DFT results

crystal, space group, theory, result
Fr4Sr3F10, I4/mmm, DFT (r2SCAN), Sr–F nearest-neighbor distance 2.39 Å; Fr–F nearest-neighbor distance 2.96 Å
Hf6Pt7Al16, No. 225, DFT (r2SCAN), Pt–Al nearest-neighbor distance 2.51 Å; Hf–Al nearest-neighbor distance 2.88 Å
Ti2PtAl, P4/mmm, DFT (r2SCAN), Pt–Al nearest-neighbor distance 2.75 Å; Ti–Ti nearest-neighbor distance 2.75 Å
Nb2MoRu, P4/mmm, DFT (r2SCAN), Nb–Mo nearest-neighbor distance 2.75 Å; Nb–Ru nearest-neighbor distance 2.77 Å
CaYAl6, Pmm2, DFT (r2SCAN), Al–Al nearest-neighbor distance 2.72 Å; Ca–Al nearest-neighbor distance 3.11 Å; Y–Al nearest-neighbor distance 3.12 Å
Hf3RhZn2, No. 123, DFT (r2SCAN), Hf–Rh nearest-neighbor distance 2.81 Å; Hf–Zn nearest-neighbor distance 2.84 Å
RhAl5, No. 51, DFT (r2SCAN), Rh–Al nearest-neighbor distance 2.43 Å
Zr2O3, Pnma, DFT (r2SCAN), Zr–O nearest-neighbor distance 2.14 Å
Ba2SnBr, C2/m, r2SCAN+rVV10, Sn–Sn nearest-neighbor distance 3.04 Å; Ba–Br nearest-neighbor distance 3.27 Å
Ca6Ni2Au, No. 71, DFT (r2SCAN), Ni–Ni nearest-neighbor distance 2.28 Å; Ca–Ni nearest-neighbor distance 2.86 Å; Ca–Au nearest-neighbor distance 3.04 Å
C4H6AgN3O3S, No. 2, r2SCAN+rVV10, C–H nearest-neighbor distance 1.09 Å; O–N nearest-neighbor distance 1.25 Å; C–N nearest-neighbor distance 1.31 Å; C–S nearest-neighbor distance 1.72 Å; Ag–N nearest-neighbor distance 2.23 Å
KAgHfS3, P21/m, DFT (r2SCAN), Ag–S nearest-neighbor distance 2.47 Å; Hf–S nearest-neighbor distance 2.50 Å; K–S nearest-neighbor distance 3.20 Å
USCl9, P212121, r2SCAN+rVV10, S–Cl nearest-neighbor distance 2.00 Å; U–Cl nearest-neighbor distance 2.50 Å
CaRhCu, No. 74, DFT (r2SCAN), Cu–Cu nearest-neighbor distance 2.55 Å; Rh–Cu nearest-neighbor distance 2.62 Å; Ca–Rh nearest-neighbor distance 3.04 Å
Y2IrPd3Ge4, No. 99, DFT (r2SCAN), Ir–Ge nearest-neighbor distance 2.40 Å; Pd–Ge nearest-neighbor distance 2.42 Å; Y–Pd nearest-neighbor distance 3.22 Å; Y–Ge nearest-neighbor distance 3.23 Å
Ba2CuF6, No. 12, DFT (r2SCAN), Cu–F nearest-neighbor distance 1.88 Å; Ba–F nearest-neighbor distance 2.74 Å